compound & symmetry & system & method & remark & result \\
\hline
NaSrVF6 & P312 & neutral Na interstitial, 27-atom cell & PBEsol & - & total spin moment m$_s$ of the cell 7 μB; maximum site-projected spin moment 1.857 μB \\
zircon-type LuVO$_4$ & - & Cd-on-Lu substitution, 1 in 8 & r²SCAN+D3(BJ)-ATM & - & total spin moment m$_s$ of the cell 1 μB; maximum site-projected spin moment 0.068 μB \\
akimotoite (MgSiO3) & R-3 & Rh substituting for Mg, 1 in 14 & BLYP & - & total spin moment m$_s$ of the cell 1 μB \\
HPbOI & - & P substituting for O in a sheet, 16.7% P & r2SCAN & doubtful & total spin moment m$_s$ of the cell 0.500 μB; maximum site-projected spin moment 0.061 μB \\
GaS & No. 166 & Ti-on-Ga substitution, 25% Ti & r²SCAN+D3(BJ) & doubtful: the moment doesn't fit the electron count, so bands are partly filled on this k-mesh & total spin moment m$_s$ of the cell 0.714 μB; maximum site-projected spin moment 0.462 μB \\
CrSbSe & No. 198 & neutral Sb monovacancy, 24-atom cell & LDA & - & total spin moment m$_s$ of the cell 25 μB; maximum site-projected spin moment 3.708 μB \\
In$_3$GaAs$_4$ & No. 6 & neutral As self-interstitial, 32-atom cell & r2SCAN & - & total spin moment m$_s$ of the cell 1 μB; maximum site-projected spin moment 0.274 μB \\
In2GaP3 & Pmm2 & neutral In-on-P antisite (site 1 of 4), 24-atom cell & DD-r²SCANH & doubtful: the moment doesn't fit the electron count, so bands are partly filled on this k-mesh & total spin moment m$_s$ of the cell 1.5 μB; maximum site-projected spin moment 0.234 μB \\
Sn$_3$S$_2$Se$_4$ & No. 164 & P-on-S substitution, 1 in 8 & PBEsol+D3(BJ) & - & total spin moment m$_s$ of the cell 0.999 μB; maximum site-projected spin moment 0.403 μB \\
LiScTl2F6 & Fm-3m & O substituting for F, 1 in 18 & r²SCAN+rVV10 & - & total spin moment m$_s$ of the cell 1 μB; maximum site-projected spin moment 0.700 μB \\
wurtz-stannite MgCu$_2$SiS$_4$ & - & W-on-Mg substitution, 1 in 4 & PBEsol & - & total spin moment m$_s$ of the cell 2 μB; maximum site-projected spin moment 0.825 μB \\
MgZrSi$_2$O$_7$ & No. 5 & neutral Cu at an interstitial site, 33-atom cell & PBEsol & - & total spin moment m$_s$ of the cell 0.926 μB; maximum site-projected spin moment 0.397 μB \\
CsAuS & No. 63 & P-on-S substitution, 1 in 8 & PBEsol & - & total spin moment m$_s$ of the cell 1 μB; maximum site-projected spin moment 0.310 μB \\
orthorhombic GdAlO$_3$ & - & As-on-Al substitution, 1 in 8 & PBEsol & - & total spin moment m$_s$ of the cell 56 μB; maximum site-projected spin moment 6.863 μB \\
FePO$_4$ & No. 2 & neutral O monovacancy (site 1 of 4), 36-atom cell & PBEsol & - & total spin moment m$_s$ of the cell 0.000 μB; maximum site-projected spin moment 3.786 μB \\
In$_5$Al$_2$As$_7$ & No. 119 & Zn-on-In substitution (site 1 of 3), 1 in 10 & LDA & doubtful & total spin moment m$_s$ of the cell 0.000 μB; maximum site-projected spin moment 0.000 μB \\
Cd2HgTe3 & C2 & V substituting for Cd, 12.5% V & LMBJ & - & total spin moment m$_s$ of the cell 3 μB; maximum site-projected spin moment 2.437 μB \\
orthorhombic BeSiN2 & Pna21 & Re substituting for Si, 1 in 8 & LDA & - & total spin moment m$_s$ of the cell 1 μB; maximum site-projected spin moment 0.694 μB \\
AlPS$_2$Se$_2$ & No. 16 & neutral Al monovacancy (next to 4 S), 24-atom cell & r²SCAN+D3(BJ)-ATM & - & total spin moment m$_s$ of the cell 1 μB; maximum site-projected spin moment 0.281 μB \\
La$_2$FeAlO$_6$ & No. 87 & Ru-on-Fe substitution, 1 in 4 & PBEsol & not the ground state & total spin moment m$_s$ of the cell 8 μB; maximum site-projected spin moment 3.755 μB \\
ScIn$_2$Al$_2$N$_5$ & No. 8 & neutral Al monovacancy (site 2 of 2), 30-atom cell & SOGGA & - & total spin moment m$_s$ of the cell 1.034 μB; maximum site-projected spin moment 0.311 μB \\
Ba$_2$SrCl$_6$ & No. 71 & Sc-on-Sr substitution, 1 in 4 & r2SCAN & - & total spin moment m$_s$ of the cell 1 μB; maximum site-projected spin moment 0.800 μB \\
Cs$_2$CaMnF$_6$ & No. 225 & Cl-on-F substitution, 1 in 18 & r²SCAN+rVV10 & - & total spin moment m$_s$ of the cell 15 μB; maximum site-projected spin moment 4.455 μB \\
alpha-Ga$_2$O$_3$ & - & Hg-on-Ga substitution, 1 in 16 & r²SCAN+rVV10 & - & total spin moment m$_s$ of the cell 1 μB; maximum site-projected spin moment 0.190 μB \\
Ni$_2$GeO$_4$ & No. 227 & Rh-on-Ge substitution, 1 in 4 & r2SCAN & - & total spin moment m$_s$ of the cell 15 μB; maximum site-projected spin moment 1.643 μB \\
Ga$_2$AlP$_3$ & No. 9 & neutral Al monovacancy, 48-atom cell & HSE06 & doubtful & total spin moment m$_s$ of the cell 3 μB \\
OsCl$_4$ & No. 65 & neutral Cl monovacancy (1-fold site), 30-atom cell & r²SCAN+D3(BJ)-ATM & - & total spin moment m$_s$ of the cell 1 μB; maximum site-projected spin moment 1.191 μB \\
Sr$_4$N$_2$BrI & No. 166 & neutral Sr self-interstitial, 32-atom cell & BEEF-vdW & - & total spin moment m$_s$ of the cell 1.996 μB; maximum site-projected spin moment 0.238 μB \\
AsNbO$_4$ & No. 7 & Cl-on-O substitution (site 3 of 4), 1 in 16 & r²SCAN+D3(BJ)-ATM & - & total spin moment m$_s$ of the cell 1 μB; maximum site-projected spin moment 0.446 μB \\
Hf$_2$Sn$_2$S$_7$Se & No. 6 & Bi-on-Sn substitution (next to 4 S and 2 Se), 1 in 4 & HISS & doubtful & total spin moment m$_s$ of the cell 0.500 μB; maximum site-projected spin moment 0.088 μB \\
Ba$_2$MgP$_2$ & No. 36 & neutral P monovacancy (8-fold site), 30-atom cell & r2SCAN & doubtful: the moment doesn't fit the electron count, so bands are partly filled on this k-mesh & total spin moment m$_s$ of the cell 0.833 μB; maximum site-projected spin moment 0.079 μB \\
NaSrAs & No. 216 & neutral Na monovacancy, 24-atom cell & BEEF-vdW & - & total spin moment m$_s$ of the cell 1 μB; maximum site-projected spin moment 0.084 μB \\